Computed values

r2SCAN predicts that a defect pair of Zn at the Al position and Zn at the Al position (Zn<sub>Al</sub>–Zn<sub>Al</sub>) in corundum (alumina) (most stable geometry for each charge state) (remark: not checked against measurements) has an Ω<sub>rel</sub> for q = -1 with E<sub>F</sub> at the valence-band maximum of 9.3 Å³ and a relaxation volume ΔV<sub>rel</sub> of the -1 charge state, Fermi energy at the conduction band edge of 1.4 Å³.

DD-r2SCAN gives N on O's site next to Sn on Zn's site in wurtzite ZnO (space group P63mc) (in its lowest form at each charge) (remark: not checked against measurements) an Ω<sub>rel</sub> for q = +1 with E<sub>F</sub> at the valence-band maximum of 9.1 Å³, a relaxation volume ΔV<sub>rel</sub> of the +1 charge state, Fermi energy at the conduction band edge of 11.6 Å³, a strain derivative of the defect formation energy, dE_f/dε, for biaxial tension in the (001) plane, q = +1, E<sub>F</sub> at the VBM of -112 meV/%, a lowest slope of formation energy vs. tensile strain among defect orientations, uniaxial stress along [100], charge +1, Fermi level at the valence band maximum of -31 meV/% and a max. dE_f/dε over orientations (uniaxial stress ∥ [100], tensile ε > 0, q = +1, E<sub>F</sub> = E<sub>VBM</sub>) of -29 meV/%.

HSE06 predicts that Ru at the Ga position (Ru<sub>Ga</sub>) in zinc-blende gallium phosphide (space group F-43m) (most stable geometry for each charge state) (remark: not checked against measurements) has a relaxation volume in charge state 0 of -4.5 Å³, a biaxial strain coefficient of the defect formation energy ((001) plane, tensile positive), lowest value over all orientations, charge state 0 of -10 meV/%, a biaxial strain coefficient of the defect formation energy ((001) plane, tensile positive), highest value over all orientations, charge state 0 of 47 meV/%, a lowest slope of formation energy vs. tensile strain among defect orientations, uniaxial stress along [110], charge 0 of -39 meV/% and a highest slope of formation energy vs. tensile strain among defect orientations, uniaxial stress along [110], charge 0 of 30 meV/%.

HSE06 predicts that a defect pair of a substitutional Bi impurity and a substitutional Au impurity (Bi<sub>Si</sub>–Au<sub>Si</sub>) in diamond cubic silicon (most stable geometry for each charge state) (remark: the spin is unsure) has an Ω<sub>rel</sub> for q = +1 with E<sub>F</sub> at the valence-band maximum of 18.6 Å³, a relaxation volume ΔV<sub>rel</sub> of the +1 charge state, Fermi energy at the conduction band edge of 15.7 Å³, a minimum dE_f/dε over defect orientations for biaxial tensile strain in the (001) plane, q = +1, E<sub>F</sub> at the VBM of -195 meV/%, a max. slope of formation energy vs. (001) biaxial tensile strain across orientational variants of the defect, q = +1, E<sub>F</sub> = VBM of -38 meV/%, a lowest slope of formation energy vs. tensile strain among defect orientations, uniaxial stress along [110], charge +1, Fermi level at the valence band maximum of -103 meV/% and a max. dE_f/dε over orientations (uniaxial stress ∥ [110], tensile ε > 0, q = +1, E<sub>F</sub> = E<sub>VBM</sub>) of 28 meV/%.

DD-r2SCAN predicts that a defect pair of Zr at the La position and N at the O position (Zr<sub>La</sub>–N<sub>O</sub>) in hexagonal lanthanum oxide (space group P-3m1) (most stable geometry for each charge state) (remark: not checked against measurements) has a relaxation volume in charge state 0 of -3.7 Å³, a slope of the defect formation energy versus biaxial strain in the (001) plane (tensile positive) for charge state 0 of 83 meV/% and a strain derivative of the defect formation energy under uniaxial tension along [100], charge state 0 of 16 meV/%.

HSEsol gives a defect pair of the Mg vacancy and Sc at the Mg position (V<sub>Mg</sub>–Sc<sub>Mg</sub>) in MgO (magnesium oxide) (space group Fm-3m) (most stable geometry for each charge state) (remark: not checked against measurements) an Ω<sub>rel</sub> for q = -1 with E<sub>F</sub> at the valence-band maximum of 5.2 Å³, a relaxation volume ΔV<sub>rel</sub> of the -1 charge state, Fermi energy at the conduction band edge of -4.9 Å³, a minimum dE_f/dε over defect orientations for biaxial tensile strain in the (001) plane, q = -1, E<sub>F</sub> at the VBM of -84 meV/%, a max. slope of formation energy vs. (001) biaxial tensile strain across orientational variants of the defect, q = -1, E<sub>F</sub> = VBM of -67 meV/%, a lowest slope of formation energy vs. tensile strain among defect orientations, uniaxial stress along [110], charge -1, Fermi level at the valence band maximum of -39 meV/% and a max. dE_f/dε over orientations (uniaxial stress ∥ [110], tensile ε > 0, q = -1, E<sub>F</sub> = E<sub>VBM</sub>) of -26 meV/%.

HSE06 gives a defect pair of Zr at the Sc position and Mg at the Sc position (Zr<sub>Sc</sub>–Mg<sub>Sc</sub>) in bixbyite scandium oxide (most stable geometry for each charge state) (remark: not checked against measurements) a relaxation volume in charge state 0 of 0.0 Å³, a biaxial strain coefficient of the defect formation energy ((001) plane, tensile positive), lowest value over all orientations, charge state 0 of -2 meV/%, a biaxial strain coefficient of the defect formation energy ((001) plane, tensile positive), highest value over all orientations, charge state 0 of 1 meV/%, a lowest slope of formation energy vs. tensile strain among defect orientations, uniaxial stress along [110], charge 0 of -6 meV/% and a highest slope of formation energy vs. tensile strain among defect orientations, uniaxial stress along [110], charge 0 of 4 meV/%.

DD-r2SCAN gives Si on Ga's site next to interstitial N in wurtzite GaN (space group P63mc) (in its lowest form at each charge) (remark: not checked against measurements) a relaxation volume in charge state 0 of 6.6 Å³, a slope of the defect formation energy versus biaxial strain in the (001) plane (tensile positive) for charge state 0 of -108 meV/%, a lowest slope of formation energy vs. tensile strain among defect orientations, uniaxial stress along [100], charge 0 of -69 meV/% and a highest slope of formation energy vs. tensile strain among defect orientations, uniaxial stress along [100], charge 0 of 28 meV/%.

HSE06 predicts that an interstitial Br atom (Br<sub>i</sub>) in rutile germanium dioxide (at the global minimum of its migration energy profile) (remark: not checked against measurements) has an Ω<sub>rel</sub> for q = +1 with E<sub>F</sub> at the valence-band maximum of 25.5 Å³ and a relaxation volume ΔV<sub>rel</sub> of the +1 charge state, Fermi energy at the conduction band edge of 34.0 Å³.

DD-r2SCAN predicts that a defect pair of an interstitial H atom and B at the Be position (H<sub>i</sub>–B<sub>Be</sub>) in alpha-beryllium oxide (most stable geometry for each charge state) (remark: not checked against measurements) has an Ω<sub>rel</sub> for q = -2 with E<sub>F</sub> at the valence-band maximum of 15.7 Å³, a relaxation volume ΔV<sub>rel</sub> of the -2 charge state, Fermi energy at the conduction band edge of -0.6 Å³, a strain derivative of the defect formation energy, dE_f/dε, for biaxial tension in the (001) plane, q = -2, E<sub>F</sub> at the VBM of -557 meV/%, a lowest slope of formation energy vs. tensile strain among defect orientations, uniaxial stress along [100], charge -2, Fermi level at the valence band maximum of -267 meV/% and a max. dE_f/dε over orientations (uniaxial stress ∥ [100], tensile ε > 0, q = -2, E<sub>F</sub> = E<sub>VBM</sub>) of -148 meV/%.

r2SCAN predicts that a defect pair of Sr at the Zr position and C at the O position (Sr<sub>Zr</sub>–C<sub>O</sub>) in monoclinic zirconia (most stable geometry for each charge state) (remark: not checked against measurements) has a relaxation volume in charge state 0 of 13.4 Å³, a slope of the defect formation energy versus biaxial strain in the (001) plane (tensile positive) for charge state 0 of -128 meV/% and a strain derivative of the defect formation energy under uniaxial tension along [100], charge state 0 of -59 meV/%.

DD-r2SCAN gives a defect pair of Si at the Al position and N at the O position (Si<sub>Al</sub>–N<sub>O</sub>) in rhombohedral perovskite lanthanum aluminate (most stable geometry for each charge state) (remark: rough, as the host's stress is far from linear; not checked against measurements) an Ω<sub>rel</sub> for q = +4 with E<sub>F</sub> at the valence-band maximum of 14.8 Å³, a relaxation volume ΔV<sub>rel</sub> of the +4 charge state, Fermi energy at the conduction band edge of 9.5 Å³, a strain derivative of the defect formation energy, dE_f/dε, for biaxial tension in the (001) plane, q = +4, E<sub>F</sub> at the VBM of -288 meV/%, a lowest slope of formation energy vs. tensile strain among defect orientations, uniaxial stress along [100], charge +4, Fermi level at the valence band maximum of -184 meV/% and a max. dE_f/dε over orientations (uniaxial stress ∥ [100], tensile ε > 0, q = +4, E<sub>F</sub> = E<sub>VBM</sub>) of 21 meV/%.